Calculations on a free-standing (-111) slab of monoclinic (P21/c) Hf0.5Zr0.5O2 with 6 cation layers (alternating Hf and Zr planes, 2×1 supercell, clean surfaces) with LDA on r2SCAN+rVV10 geometries (remark: not checked against measurements) yield a surface energy (mean of both faces) of 1.3 J/m2, an energy relative to the bulk monoclinic (P21/c) phase of 306.7 meV per cation and a magnitude of the difference between its faces' vacuum levels of 0.01 eV.

Calculations on an In atom (neighbours O at 2.08, 2.15, 2.17, 2.35 and 2.46 Å; nearest metal Ga at 2.96 Å; 2.09 Å from the defect) with the most spin in its sphere at an O vacancy (charge +1; the missing O was bonded to 2 In, 1 Ga and 1 Zn; nearest metals Ga at 2.1 Å, In at 2.1 Å, Zn at 2.6 Å, In at 2.6 Å and Zn at 3.5 Å) in low-density a-InGaZnO4 (ρ = 4.75 g/cm³) with r2SCAN (remark: a learned potential made the glass; this form is never the stable one in HSE06) yield a net s spin on the atom (in its PAW sphere) of 0.064 electrons, a net p spin on the atom (in its PAW sphere) of 0.033 electrons and a net d spin on the atom (in its PAW sphere) of 0.008 electrons.

With RPBE//rev-vdW-DF2, we obtain for CHNH2* dissociation to CHNH* and H* on the Mo/N termination of β-Mo2N(001) an activation barrier from the adsorbed reactant of 0.84 eV.

With r2SCAN, we obtain for a Zn atom (bonded to 5 O; 3.85 Å from the defect) at an O vacancy (charge +2; the missing O was bonded to 3 Ga; nearest metals Ga at 2.3 Å, Ga at 2.3 Å, Ga at 2.6 Å, Ga at 2.8 Å and Ga at 3.5 Å) in amorphous Ga-Zn oxide (Ga:Zn = 5:1) (remark: not checked against measurements; a learned potential made the glass; without the cell's charged background, about 0.2 eV higher per unit of positive charge; with the core hole its sign may differ) an initial-state Zn 1s binding-energy shift (relative to its element's mean in the defect-free film) of -0.78 eV and an initial-state Zn 1s binding-energy shift (relative to the same atom without the defect) of -0.33 eV.

With r2SCAN, we obtain for the 18 Ga atoms in amorphous In-Ga-Zn oxide (In:Ga:Zn = 1:1:2) (defect-free, quenched sample 5) (remark: such values missed their lab check; a learned potential made the glass) a mean size of the quadrupole coupling C_Q of ⁷¹Ga (over all) of 13.4 MHz and a mean size of the quadrupole coupling C_Q of ⁷¹Ga (over the 17 bonded to 4 O) of 13.0 MHz.

With HSE06, we obtain for interstitial O in amorphous In-Ga oxide (In:Ga = 2:1) (at a site where it rests at charge 0 as a peroxide ion, with O bonded to In at 2.12 Å, In at 2.19 Å, and O bonded to In at 2.22 Å, In at 2.25 Å, In at 2.35 Å, Fermi level at the conduction band minimum, against ½O2) (remark: a learned potential made the glass; not checked against measurements, and a related check on crystals missed; one site in one model) a formation energy (charge 0) of 0.86 eV and a formation energy (charge -2) of -0.63 eV.

With HSE06 (relaxed in HSE06), we obtain for O-vacancy defect in a-In-Ga-Zn-O of metal composition In:Ga:Zn = 5:1:3 (atomic) (EF = E_CBM, μ = ½E(O2)) (remark: a learned potential made the glass; not checked against measurements) a standard deviation over samples of the formation energy at the most stable site (charge +2) of 0.11 eV and a standard deviation over samples of the formation energy at the most stable site (charge 0) of 0.19 eV.

With transition-state theory on r2SCAN+rVV10, we obtain for a single Pt adatom at a close-packed step of Mo(110) (remark: this method missed its lab check on barriers; the slab's magnetism may be an artefact; the prefactor is assumed, and may be tenfold off) a rate per path of descending the step by exchange (25 °C) of 0.0013 s⁻¹, a rate per path of descending the step by exchange (100 °C) of 1.3 s⁻¹, a rate per path of descending the step by exchange (250 °C) of 3400 s⁻¹ and a rate per path of descending the step by exchange (400 °C) of 260000 s⁻¹.